## Sn2SiGe3 (P3m1)
hybrid DFT (HSE06) results
remark: without LO-TO splitting
highest optical phonon frequency at Γ: 359 cm⁻¹